formula & space group & functional & worst-axis resistivity scaling figure of merit ρ0 × λ [×10⁻¹⁶ Ω m²] \\
\hline
Ga3V2Ta4C3 & C2/c & r²SCAN & 33.8 \\